Calculations on cubic Laves phase ZrW2 (at the r2SCAN equilibrium geometry) with LAK yield a Fermi velocity averaged over the Fermi surface of 6.94 ×10⁵ m/s. Calculations on the V_O defect in baddeleyite-type HfO2 (charge -2, spin 1, on the O site with 4 Hf at a mean 2.20 Å, about C1 symmetry, nucleus: Hf with 6 O at 2.05 to 2.29 Å, 3.3 Å from the atom with the most spin) with HSE06 (remark: hardly checked against measurements for such a metal; the ground state is unsure; the orbital term is left out, and may be large; the isotropic part lacks core polarization) yield a smallest-magnitude principal value of the ¹⁷⁷Hf hyperfine tensor of -2.22 MHz, a ¹⁷⁷Hf A-tensor eigenvalue of intermediate magnitude of -5.26 MHz and a hafnium-177 hyperfine interaction tensor eigenvalue farthest from zero of -8.34 MHz. Calculations on the reaction SiH3Cl(g) → SiH3* + Cl* (dissociative adsorption) at neighbouring atoms of two dimers in one row (bare Si and bare Si) on Si(001)-(2×1):H surface, apart from the reacting sites (2.36 nm² simulation cell) with transition-state theory on ωB97M-V//r²SCAN+rVV10 (remark: r2SCAN+rVV10 missed its lab check on barriers) yield a log10(rate/s⁻¹) per free site from the gas at 1 Torr, 400 °C of 4.3, a log10(rate/s⁻¹) per free site from the gas at 1 Torr, 600 °C of 3.9, a log10(rate/s⁻¹) per free site from the gas at 1 Torr, 800 °C of 3.6 and a log10(rate/s⁻¹) per free site from the gas at 1 Torr, 1000 °C of 3.5. Calculations on the reaction Cu(hfac)2(g) + 3 Al(CH3)3(g) → CuAl(s) + 2 Al(hfac)(CH3)2(g) + 5 CH3(g) (hfac: hexafluoroacetylacetonate) with rev-vdW-DF2 (remark: this method missed its lab check, putting depositions too far uphill) yield an E_elec(products) − E_elec(reactants) of 3.60 eV, a reaction free energy at 200 °C with each gas at 1 bar of 1.44 eV, a reaction free energy at 300 °C with each gas at 1 bar of 1.06 eV and a reaction free energy at 400 °C with each gas at 1 bar of 0.69 eV. With optB88-vdW//rev-vdW-DF2, we obtain for CH3CH2C(O)CHCHCCH(ads) on Mo(110) (remark: the same calculation in rev-vdW-DF2 missed its lab check) an E_ads (negative if bound) of -5.99 eV and an E_form (ref. CH4(g), H2O(g), H2(g)) of 3.94 eV. With transition-state theory on r²SCAN+rVV10, we obtain for diethyl disulfide adsorbed on a-Al2O3 (7.2 OH/nm²) (1.11 nm² periodic slab model) (remark: not checked against measurements; one patch of a glass that a learned potential made; the slab has a lower form) an Arrhenius activation energy of molecular desorption at 250 °C of 0.98 eV, a log10 A (s⁻¹), molecular desorption, 250 °C of 17.3, a log10(k_des/s⁻¹) for molecular desorption at 150 °C of 5.6, a log10(k_des/s⁻¹) for molecular desorption at 250 °C of 7.8, a log10(k_des/s⁻¹) for molecular desorption at 350 °C of 9.3 and a log10(k_des/s⁻¹) for molecular desorption at 450 °C of 10.4. Calculations on two H trapped at one O vacancy in amorphous In–Ga–Zn–O with an In:Ga:Zn cation ratio of 3:1:2 (mean over sites, E_F = E_c, versus ½O2 and ½H2) with HSE06 (remark: a learned potential made the glass; not checked against measurements) yield a charged-state formation energy (q = +2) of 2.08 eV and a charged-state formation energy (q = 0) of 3.85 eV. With ωB97M-V//ωB97X-D3(BJ), we obtain for the gas-phase dissociation Ti(NMe2)2(OH)2⁺ → Ti(NMe2)(OH)2⁺ + NMe2 (remark: not checked against measurements) a ΔE of dissociation at 0 K of 2.54 eV. Calculations on the decomposition of surface-bound Al(CH3)F2 to surface-bound AlF2 and CH3 on aluminum-terminated Al3Ta(110) with harmonic transition-state theory on r²SCAN+rVV10//rev-vdW-DF2 (remark: the same calculation in rev-vdW-DF2 missed its lab check on barriers) yield a log10 k_fwd (s⁻¹) at 200 °C of 1.4, a log10 k_fwd (s⁻¹) at 300 °C of 3.4, a log10 k_fwd (s⁻¹) at 400 °C of 4.7, a log10 k_b (s⁻¹ per site, unit coverages) at 300 °C of 11.2 and a log10 of the reaction probability per incident gas molecule at 300 °C of 0.0. With PBEsol, we obtain for a 5-atom Rh cluster on monolayer h-BN (lowest form found, unreacted with the surface) (remark: the same calculation in r2SCAN+rVV10 missed its lab check) an energy released per atom when isolated adatoms aggregate into the cluster (positive if exothermic) of 2.17 eV, a binding energy of one atom to the rest of the adsorbed cluster, relative to an isolated adatom (positive if bound) of 3.02 eV, an energy per metal atom referenced to the bulk phase of the metal of 2.81 eV, an average binding energy per atom of the supported cluster, free-atom reference (positive = bound) of 3.86 eV and a ΔE of fission into supported clusters of size 3 and 2 of 4.72 eV. Calculations on SiCl3OH/Mo3Si(110) (Si-terminated) with detailed balance with unit sticking on r²SCAN+rVV10//rev-vdW-DF2 (remark: the same calculation in rev-vdW-DF2 missed its lab check on binding energies) yield a desorption rate constant at 200 °C, log10(k/s⁻¹) of 10.7, a desorption rate constant at 300 °C, log10(k/s⁻¹) of 11.7 and a desorption rate constant at 400 °C, log10(k/s⁻¹) of 12.4. Calculations on aqueous-phase Si–N bond breaking by HF in silicon nitride modeled by the Si(OH)2F-NHSiH3 cluster (3 additional explicit water molecules, 1 M etchant, associative mechanism) with ωB97M-V/SMD//B3LYP-D4 (remark: this method missed its lab check; the change with temperature is unreliable; ωB97M-V's Si-N barriers are far below those from measured etch rates) yield an activation free energy at 80 °C (largest rise from the reactants or any earlier minimum) of 51.5 kJ mol⁻¹ and a log₁₀(k_TST/s⁻¹) per bond (80 °C, [etchant] = 1 M) of 5.2. With HSE06 + Boltzmann transport with a constant mean free path, we obtain for B2 ScCu [Pm-3m] (r2SCAN structure) (remark: the same calculation in r2SCAN missed its lab check) a single-band carrier concentration at 295 K from the absolute value of the mean R_H of 20.1 ×10²² cm⁻³ and a ratio of Hall mobility to mean free path (in nm) at 295 K of 0.346 cm²/(V s). Calculations on a Si atom (in Cl5Si2; bonded to 3 Cl and Si) of reacted Si2Cl6 (split into Cl5Si2 (on O) and Cl (on Si)) on dried a-SiO2 with strained, exposed Si atoms and 1.4 free OH groups per nm² (adsorbate coverage of 0.69 per nm²) with PBEsol ΔSCF on r²SCAN+rVV10 geometries (remark: not checked against measurements; one small patch, and a learned potential made the glass; the surface is metastable, as it has a lower form; other products may be lower) yield a Si 2p3/2 binding energy shift relative to Si bonded to 3 Cl and Si in gas-phase Si2Cl6 of -0.51 eV. Calculations on wurtzite AlN with La on 16.7% of the cation sites ((0001) film at +1% biaxial strain, one quasi-random Al40La8N48 cell) with r2SCAN (remark: not checked against measurements) yield a longitudinal acoustic velocity along c (open circuit) of 8.65 km s⁻¹. Calculations on the Cd_Si defect in beta-Si3N4 (lowest-energy configuration for each charge state) with HSE06 (remark: the supercell may bias an open shell's anisotropy; not checked against measurements) yield a formation enthalpy change ΔH_f of the defect (q = -1, E_F = E_VBM) at -1.5% hydrostatic volumetric strain of 377 meV, a formation enthalpy change ΔH_f of the defect (q = -1, E_F = E_VBM) at +1.5% hydrostatic volumetric strain of -374 meV, a ΔE_form (-2% biaxial strain, (001) plane, q = -1, E_F at VBM) of 743 meV, a ΔE_form (+2% biaxial strain, (001) plane, q = -1, E_F at VBM) of -811 meV, a formation enthalpy change of the defect in charge state -1 with uniaxial loading along [100] to -1% strain, preferred orientation, Fermi energy at the valence-band edge of 21 meV and a formation enthalpy change of the defect in charge state -1 with uniaxial loading along [100] to +1% strain, preferred orientation, Fermi energy at the valence-band edge of -167 meV.